Calculated properties

Compound  Space group  Case  Method  Remark  Result
reaction Al(CH3)3* → Al(CH3)2* + CH3* on Al/Sc-terminated Al3Sc(111) precovered with 2.5 Me-amd per nm²  -  2.03 nm² cell, Me-amd: N,N'-dimethylacetamidinate  optB88-vdW//rev-vdW-DF2  the same calculation in rev-vdW-DF2 missed its lab check on clean surfaces' barriers; the barrier may be too high, as the path starts above the reactants' lowest state; the surface itself rearranges; the layer rearranges into a higher form than its reference, and a lower one may exist; the clean surface's cell may differ in width  TS energy shift, covered minus clean surface, gas-referenced 0.33 eV
bare TiN(100) surface  -  surface Ti atom (bonded to H and 5 N; 0.1 Å above the adsorbate-free surface's top heavy atom) beside the adsorbed product of the step H2S → SH* + H* (H2S dissociates at a bond to H), coverage 0.86 per nm²  r2SCAN on r2SCAN+rVV10 geometries  the product may have lower forms  ground-state partial charge on Ti from Bader analysis 1.89 e; q_Bader(Ti) with the core hole (hole charge included) 1.51 e
a 5-atom Cu cluster on bare GaAs(110)  -  lowest form found, unreacted with the surface  rev-vdW-DF2  the same calculation in r2SCAN+rVV10 missed its lab check; may include a change of the surface itself; an atom lies within the surface; includes a change of depth between the clusters  fragmentation energy, N → 3 + 2 atoms, both fragments adsorbed 0.73 eV
cubic rhodium aluminide  No. 221  Bi-on-Al substitution  RPBE on r2SCAN geometries  not checked against measurements  heat of solution of bismuth (references: bulk Bi and bulk Al) 4.82 eV